cubic Ir$_5$Ru$_3$Fe$_8$ (Pm$\bar{3}$m)
functional: DFT (r2SCAN)
mass density: 13.38 g/cm3
E$_{compound}$ − E$_{competing}$ phases: 31 meV/atom
energy of cohesion: 5.86 eV/atom
total DOS at the Fermi energy: 0.26 per eV per atom

monoclinic OsSbAs (P2/m)
functional: DFT (r2SCAN)
mass density: 11.05 g/cm3
E$_{compound}$ − E$_{competing}$ phases: 48 meV/atom
energy of cohesion: 4.64 eV/atom

Mn2Au (P6222)
functional: DFT-PBE
mass density: 11.08 g/cm3
E$_{compound}$ − E$_{competing}$ phases: 122 meV/atom
energy of cohesion: 3.55 eV/atom
total DOS at the Fermi energy: 0.89 per eV per atom

trigonal Dy$_4$Li$_6$S$_9$ (P3m1)
functional: DFT (r2SCAN)
mass density: 4.30 g/cm3
E$_{compound}$ − E$_{competing}$ phases: 38 meV/atom

cubic ordered Mg$_{0.5}$Cd$_{0.5}$S (F$\bar{4}$3m)
functional: DFT (r2SCAN)
mass density: 3.47 g/cm3
E$_{compound}$ − E$_{competing}$ phases: 20 meV/atom
energy of cohesion: 3.40 eV/atom

rhombohedral V$_2$MnN$_3$ (R$\bar{3}$m)
functional: DFT-PBE
mass density: 6.49 g/cm3
E$_{compound}$ − E$_{competing}$ phases: 61 meV/atom
energy of cohesion: 5.90 eV/atom
total DOS at the Fermi energy: 0.38 per eV per atom

tetragonal ScBa$_3$S$_4$Br (I4/mcm)
functional: DFT-PBE
mass density: 4.17 g/cm3
E$_{compound}$ − E$_{competing}$ phases: 42 meV/atom
energy of cohesion: 4.67 eV/atom

hexagonal SnCuEr (P6$_3$mc)
functional: DFT-PBE
mass density: 9.08 g/cm3
E$_{compound}$ − E$_{competing}$ phases: -82 meV/atom
total DOS at the Fermi energy: 0.14 per eV per atom